Relaxed structures from a DFT study of the reaction Ru(dmpd)2* + O* → Ru(CH3C(CH)CHC(CH2)CH3)(dmpd)* + OH* on Ru(10-15) precovered with 5.9 O per nm²

They can include metastable forms and reference structures, such as a clean host or a free molecule. Learned potentials proposed many of the starting structures, and made any amorphous part.

A slab (O10Ru100), relaxed in rev-vdW-DF2 with the first 50 atoms held:
110
Lattice="14.2115 0 0 -6.4626 11.9131 0 0 0 25" pbc="T T F"
Ru 7.378 0.919 6
Ru 6.086 3.301 6
Ru 4.793 5.684 6
Ru 3.501 8.067 6
Ru 2.208 10.449 6
Ru 0.273 0.148 6.134
Ru -1.02 2.53 6.134
Ru -2.312 4.913 6.134
Ru -3.605 7.296 6.134
Ru -4.897 9.678 6.134
Ru 4.793 1.058 6.803
Ru 3.501 3.441 6.803
Ru 2.208 5.824 6.803
Ru 0.916 8.206 6.803
Ru -0.377 10.589 6.803
Ru 11.899 0.287 6.937
Ru 10.607 2.67 6.937
Ru 9.314 5.053 6.937
Ru 8.022 7.435 6.937
Ru 6.729 9.818 6.937
Ru 2.208 1.198 7.607
Ru 0.916 3.581 7.607
Ru -0.377 5.963 7.607
Ru -1.669 8.346 7.607
Ru -2.962 10.729 7.607
Ru 9.314 0.427 7.741
Ru 8.022 2.81 7.741
Ru 6.729 5.192 7.741
Ru 5.437 7.575 7.741
Ru 4.144 9.957 7.741
Ru -0.377 1.338 8.411
Ru -1.669 3.72 8.411
Ru -2.962 6.103 8.411
Ru -4.254 8.485 8.411
Ru -5.547 10.868 8.411
Ru 6.729 0.567 8.544
Ru 5.437 2.949 8.544
Ru 4.144 5.332 8.544
Ru 2.852 7.714 8.544
Ru 1.559 10.097 8.544
Ru 11.25 1.477 9.214
Ru 9.957 3.86 9.214
Ru 8.665 6.242 9.214
Ru 7.372 8.625 9.214
Ru 6.08 11.008 9.214
Ru 4.144 0.706 9.348
Ru 2.852 3.089 9.348
Ru 1.559 5.471 9.348
Ru 0.267 7.854 9.348
Ru -1.026 10.237 9.348
Ru 8.652 1.61 9.986
Ru 7.391 4.004 10.03
Ru 6.079 6.386 9.999
Ru 4.797 8.771 10.003
Ru 3.511 11.165 10.022
Ru 1.583 0.844 10.141
Ru 0.276 3.24 10.137
Ru -1.012 5.603 10.12
Ru -2.326 7.995 10.108
Ru -3.596 10.367 10.165
Ru 6.078 1.747 10.81
Ru 4.771 4.137 10.805
Ru 3.493 6.538 10.792
Ru 2.208 8.887 10.801
Ru 0.892 11.277 10.828
Ru 13.155 0.98 10.936
Ru 11.895 3.372 10.917
Ru 10.582 5.724 10.929
Ru 9.284 8.117 10.921
Ru 8.002 10.527 10.915
Ru 3.47 1.881 11.636
Ru 2.174 4.265 11.61
Ru -0.357 9.059 11.637
Ru -1.698 11.433 11.636
Ru 7.969 5.86 11.743
Ru 0.928 6.636 11.659
Ru 6.7 8.255 11.748
Ru 5.424 10.651 11.748
Ru 10.646 1.105 11.775
Ru 9.294 3.558 11.761
Ru -1.688 6.744 12.349
Ru 0.959 2.062 12.363
Ru -0.352 4.478 12.373
Ru 5.435 6.014 12.45
Ru -2.996 9.159 12.423
Ru -4.189 11.582 12.376
Ru 7.97 1.237 12.513
Ru 6.658 3.677 12.469
Ru 4.116 8.402 12.483
Ru 2.844 10.754 12.457
Ru 11.268 4.657 13.127
Ru 9.906 6.779 13.143
Ru 8.602 9.319 13.117
Ru 7.388 11.722 13.144
O 9.602 2.135 13.178
Ru 12.618 2.192 13.162
Ru 2.893 6.242 13.292
O -1.343 8.439 13.278
Ru 1.693 8.532 13.296
Ru 5.505 1.444 13.366
Ru 4.19 3.774 13.357
Ru 0.342 11.042 13.381
O -5.166 11.041 14.032
O 0.055 1.543 14.065
O -1.326 3.993 14.056
O -4.045 8.48 14.051
O 3.298 5.036 14.6
O 0.973 9.611 14.591
O 6.138 0.243 14.744
O 4.764 2.6 14.718
